First-principles data

At the r2SCAN level, Ir4Si in Cmmm shows a density ρ of 18.12 g/cm^3, a formation energy with respect to competing phases of 212 meV/atom, a cohesive energy per atom of 6.76 eV per atom and a N(EF) of 0.89 per eV per atom. According to r2SCAN, SrLaZnTl in F-43m has a density ρ of 6.81 g/cm^3, a cohesive energy per atom of 2.71 eV per atom and a N(EF) of 0.395 per eV per atom. At the r2SCAN level, α-NaAlO2 in #166 shows a density ρ of 3.63 g/cm^3, a formation energy with respect to competing phases of 28 meV/atom and a cohesive energy per atom of 5.37 eV per atom. Experiment gives NaAlO2 (R-3m) a density of 3.61 g/cm³ (α-NaFeO2 type, high-pressure form, synthesised at 110 kbar and 900 C). According to r²SCAN+rVV10, CuAsTeSe in #11 has a density ρ of 5.75 g/cm^3, a cohesive energy per atom of 3.15 eV per atom and a N(EF) of 0.325 per eV per atom.